Zn-for-Ti substitution in amorphous Ti38B25N37, sample mean, one value per site by PBEsol on r2SCAN geometries (remark: not checked against measurements; a learned potential made the glass; only 2 sites gave a value; sites were chosen for an easy hop of the host's atom) => vacancy exchange barrier with a neighboring Ti vacancy 0.13 eV, vacancy-assisted diffusion activation energy measured from the Ti self-diffusion value (difference of migration barriers, less the binding to the vacancy) -0.98 eV